First-principles data

Crystal, Symmetry, Case, Functional, Remark, Static relative permittivity, lab value
KRb5Cu2Br4, No. 12, -, PBEsol, -, 6, -
4H-SiC, P63mc, started as P63mc, r²SCAN, -, 10, "static permittivity 9.7 (4H, 300 K)"
ordered Mg0.8Zn0.2S, No. 160, -, PBEsol, -, 7, -
CsLi2Br3, P-4m2, -, PBEsol, -, 6, -
CaCd2P2, No. 164, biaxially strained by -1% in the (0001) plane, PBEsol, doubtful, 21, -
caesium uranate (Cs2UO4), No. 139, biaxially strained by +1.5% in the (001) plane, r²SCAN, -, 14, -
MgPtO3, No. 182, -, PBEsol, -, 12, -
hexalithium uranate (Li6UO6), No. 166, biaxially strained by +1% in the (0001) plane, PBEsol, -, 7, -
anti-CdCl2-type dicesium oxide, -, biaxially strained by +3% in the (0001) plane, PBEsol, -, 12, -
LiTaRuSi, No. 216, -, PBEsol, -, 36, -
SrCuSF, No. 129, -, PBEsol, -, 13, -
K2HgTiSe4, No. 121, -, PBEsol, -, 11, -
C12H30I4N2, No. 12, -, r²SCAN+D3(BJ)-ATM, -, 7, -
BaGe4O9, P321, +0.8% biaxial strain in the (11-20) plane, r²SCAN, -, 11, -
InAlPAs, No. 25, under uniaxial strain of +3% in the [001] direction, PBEsol, doubtful, 14, -
Li2InGaSe4, I-42m, -, PBEsol, doubtful, 11, -
cubic perovskite barium zirconium oxide, -, biaxially strained by -3% in the (110) plane, r²SCAN, -, 60, "unstrained BaZrO3 (Pm-3m): static permittivity 40 (ceramic, at 7 GHz)"
KRb2Ag3BiSb, No. 160, -, PBEsol, -, 16, -
H-type lanthanum pyrosilicate, No. 2, under uniaxial strain of +0.75% in the [010] direction, r²SCAN, -, 14, -
Zr4N2O5, No. 108, biaxially strained by -2% in the (110) plane, r²SCAN, -, 25, -
PbAs2O6, No. 162, external pressure of 7.5 GPa, PBEsol, -, 14, -
SrPb2Te3, No. 71, -, PBEsol, -, 62, -
Ti2N2S, No. 36, under uniaxial strain of -1% in the [001] direction, PBEsol, -, 15, -
Rb3K2LiP2, No. 166, -, PBEsol, doubtful, 17, -
lithium gallium nitride (Li3GaN2), No. 206, -, PBEsol, -, 11, -
Ba2UZnO6, No. 225, biaxially strained by +1.5% in the (001) plane, PBEsol, -, 28, -
CdGeTeO6, No. 149, -, PBEsol, -, 11, -
RbLaO2, No. 166, -, PBEsol, -, 19, -
ScF3, Pm-3m, -2% uniaxial strain along [110], PBEsol, -, 8, -
NbIrPb, No. 216, -, PBEsol, doubtful, 35, -
Sc2In2GaN5, No. 166, -, PBEsol, -, 43, -
InAl11O17, P63/mmc, +1% biaxial strain in the (10-10) plane, PBEsol, -, 16, -